DFT results

Calculations on an adlayer of CoCp on Co/Si-terminated CoSi2(110) (1.62 nm² cell) with RPBE//rev-vdW-DF2 (remark: not checked against measurements; a forced packing, past saturation) yield a mean formation energy per adsorbate (4.9 per nm², against Co(s), CH4(g) and H2(g)) of 7.39 eV.
With r2SCAN+rVV10//rev-vdW-DF2, we obtain for an adlayer of atomic Al on Rh(100) (1.16 nm² cell) (remark: not checked against measurements) a mean formation energy per adsorbate (0.9 per nm², against Al(s)) of -1.82 eV, a mean formation energy per adsorbate (3.4 per nm², against Al(s)) of -1.84 eV, a mean formation energy per adsorbate (5.2 per nm², against Al(s)) of -1.82 eV, a mean formation energy per adsorbate (6.9 per nm², against Al(s)) of -1.82 eV, a mean formation energy per adsorbate (8.6 per nm², against Al(s)) of -1.78 eV and a mean formation energy per adsorbate (10.3 per nm², against Al(s)) of -1.73 eV.
With optB88-vdW//rev-vdW-DF2, we obtain for an adlayer of dmap on Ni/Si-terminated NiSi(010) (axes b < a < c) (1.16 nm² cell, dmap: 1-dimethylamino-2-propoxide) (remark: not checked against measurements; a wider cell binds a lone adsorbate more strongly) a mean formation energy per adsorbate (0.9 per nm², against CH4(g), H2O(g), NH3(g) and H2(g)) of 2.19 eV.
With r2SCAN+rVV10//rev-vdW-DF2, we obtain for an adlayer of atomic Al on Al-terminated D023-ZrAl3(110) (slab area 1.47 × 10⁻¹⁴ cm² per cell) (remark: not checked against measurements) a mean formation energy per adsorbate (0.7 per nm², against Al(s)) of 0.05 eV, a mean formation energy per adsorbate (2.0 per nm², against Al(s)) of 0.06 eV and a mean formation energy per adsorbate (16.3 per nm², against Al(s)) of 0.02 eV.
Calculations on C adatom layer on the (100) face of iridium (slab area 1.19 × 10⁻¹⁴ cm² per cell) with optB88-vdW//rev-vdW-DF2 yield a mean formation energy per adsorbate (0.8 per nm², against CH4(g) and H2(g)) of 1.00 eV, a mean formation energy per adsorbate (3.4 per nm², against CH4(g) and H2(g)) of 1.01 eV, a mean formation energy per adsorbate (5.0 per nm², against CH4(g) and H2(g)) of 1.09 eV and a mean formation energy per adsorbate (6.7 per nm², against CH4(g) and H2(g)) of 1.14 eV.
With r2SCAN+rVV10//rev-vdW-DF2, we obtain for Me-amd adsorbates on NiAl(100) with Al termination (1.49 nm² cell, Me-amd: N,N'-dimethylacetamidinate) (remark: not checked against measurements; a forced packing, past saturation) a mean formation energy per adsorbate (4.7 per nm², against CH4(g), NH3(g) and H2(g)) of 3.76 eV.
Calculations on an adlayer of atomic Al on Al/Cu-terminated η2-CuAl(001) (axes b < c < a) (slab area 1.23 × 10⁻¹⁴ cm² per cell) with RPBE//rev-vdW-DF2 (remark: not checked against measurements; the surface itself rearranges) yield a mean formation energy per adsorbate (16.2 per nm², against Al(s)) of 0.05 eV.
With RPBE//rev-vdW-DF2, we obtain for an adlayer of EtCp on Al-terminated Ni2Al3(10-11) (1.93 nm² cell) (remark: not checked against measurements) a mean formation energy per adsorbate (4.1 per nm², against CH4(g) and H2(g)) of 8.28 eV.
Calculations on an adlayer of NH2 on Si/Ti-terminated Ti5Si3(0001) (1.44 nm² cell) with optB88-vdW//rev-vdW-DF2 (remark: not checked against measurements; the surface itself rearranges; the program warned about an electronic state) yield a mean formation energy per adsorbate (12.5 per nm², against NH3(g) and H2(g)) of -0.44 eV.
With rev-vdW-DF2, we obtain for I adlayer on θ-CuAl₂(101) (Al/Cu termination) (slab area 1.41 × 10⁻¹⁴ cm² per cell) (remark: not checked against measurements) a mean formation energy per adsorbate (0.7 per nm², against I2(g)) of -1.74 eV, a mean formation energy per adsorbate (2.1 per nm², against I2(g)) of -1.76 eV, a mean formation energy per adsorbate (3.6 per nm², against I2(g)) of -1.76 eV, a mean formation energy per adsorbate (4.3 per nm², against I2(g)) of -1.76 eV, a mean formation energy per adsorbate (5.0 per nm², against I2(g)) of -1.67 eV and a mean formation energy per adsorbate (6.4 per nm², against I2(g)) of -1.58 eV.
Calculations on an adlayer of TiCp on Si/Ti-terminated C54-TiSi2(131) (axes a < b < c) (slab area 1.84 × 10⁻¹⁴ cm² per cell) with rev-vdW-DF2 (remark: not checked against measurements) yield a mean formation energy per adsorbate (0.5 per nm², against Ti(s), CH4(g) and H2(g)) of 3.45 eV, a mean formation energy per adsorbate (1.1 per nm², against Ti(s), CH4(g) and H2(g)) of 3.40 eV, a mean formation energy per adsorbate (1.6 per nm², against Ti(s), CH4(g) and H2(g)) of 3.39 eV, a mean formation energy per adsorbate (2.2 per nm², against Ti(s), CH4(g) and H2(g)) of 3.38 eV, a mean formation energy per adsorbate (2.7 per nm², against Ti(s), CH4(g) and H2(g)) of 3.36 eV and a mean formation energy per adsorbate (3.3 per nm², against Ti(s), CH4(g) and H2(g)) of 3.55 eV.